{"compound": "WRu5Al4", "space_group": "P4/mmm", "method": "PET-OMAD-S (machine-learned potential)", "modulus of rigidity (Hill average) [GPa]": 104.7, "polycrystalline Young's modulus (Hill) [GPa]": 271.2, "c11 [GPa]": 317.0, "c12 [GPa]": 163.9, "c13 [GPa]": 175.0, "c33 [GPa]": 327.3}
{"compound": "GaAlN2", "space_group": "Cm", "system": "+0.75% biaxial strain in the (100) plane", "method": "LDA", "harmonic mean of the directional hole effective masses [m₀]": 0.547}
{"compound": "SrPd3Li2", "space_group": "P6/mmm", "method": "PET-OMat-S (machine-learned potential)", "modulus of rigidity (Hill average) [GPa]": 30.57, "polycrystalline Young's modulus (Hill) [GPa]": 79.08, "c11 [GPa]": 124.1, "c12 [GPa]": 50.52, "c13 [GPa]": 33.79, "c33 [GPa]": 97.23}
{"compound": "chalcopyrite silver gallium ditelluride", "system": "-1% uniaxial strain along [110]", "method": "HSE06", "calculated electronic band gap [eV]": 1.20, "experiment": "unstrained AgGaTe2 (chalcopyrite, I-42d): band gap = 1.32 eV (300 K)"}